Li (P6/mmm) by GGA-PBE → net magnetic moment 0.00 μB/atom
monoclinic Ra4SrUO8 (C2/m) by r²SCAN → net magnetic moment 0.00 μB/atom
orthorhombic Ni2PtO4 (Imma) by r²SCAN+U → net magnetic moment 0.00 μB/atom
orthorhombic Cu2MnCl6 (Pnnm) by r²SCAN+rVV10 → net magnetic moment 0.33 μB/atom
Nb3Mn2FeB3 (Cmcm) by r²SCAN → net magnetic moment 0.00 μB/atom
Li2Zn3Al3 (F-43m) by r²SCAN → net magnetic moment 0.00 μB/atom
tetragonal BaSr2Mn3O9 (P4/mmm) by r²SCAN+U → net magnetic moment 0.00 μB/atom
rhombohedral Ba3GeSe (R3c) by r²SCAN+rVV10 → net magnetic moment 0.00 μB/atom
ZnMn2Se4 (I-4) by r²SCAN → net magnetic moment 1.14 μB/atom
tetragonal BaLa2PdO5 (P4/mbm) by r²SCAN+rVV10 → net magnetic moment 0.00 μB/atom
rhombohedral TlScSe2 (R-3m) by HSE → net magnetic moment 0.00 μB/atom
Cs2CuPdBr5 (P4/mmm) by r²SCAN+rVV10 → net magnetic moment 0.00 μB/atom
Zr7Ta3N5 (Amm2) by r²SCAN → net magnetic moment 0.00 μB/atom
orthorhombic Na3La2YGe3 (Amm2) by r²SCAN → net magnetic moment 0.00 μB/atom
orthorhombic LaCrS3 (Pnma) by GGA-PBE → net magnetic moment 0.00 μB/atom
triclinic BaYFe4O8 (P1) by r²SCAN+U (remark: the magnetic order is undecided) → net magnetic moment 0.00 μB/atom
orthorhombic Hf3O4F4 (Cmmm) by r²SCAN → net magnetic moment 0.00 μB/atom
Co7Ni3Ga4 (R3) by r²SCAN → net magnetic moment 0.71 μB/atom
LuYAl2O6 (Pmn21) by r²SCAN → net magnetic moment 0.00 μB/atom
sulvanite Cu3NbS4 (P-43m) by r²SCAN+rVV10 → net magnetic moment 0.00 μB/atom
Co2GaS3Cl (Cm) by r²SCAN → net magnetic moment 0.00 μB/atom
calcite LuBO3 (R-3c) by HSE → net magnetic moment 0.00 μB/atom
tetragonal K4Mn2SiAs4 (I-42m) by r²SCAN+rVV10 → net magnetic moment 0.00 μB/atom
monoclinic Cs3Fe3O4(SeO4)2 (C2) by GGA-PBE → net magnetic moment 0.00 μB/atom